Calculated properties

CoMnTa6C8 (C2/m) by GGA-PBEsol → volume 10.1 Å³/atom
TaHf5C4 (P-3m1), fixed Hf5VC4 cell by r²SCAN (remark: doubtful: the k-mesh, or the interpolation on it, may be too coarse) → density of states within about 0.2 eV of the Fermi level 0.335 states/eV per atom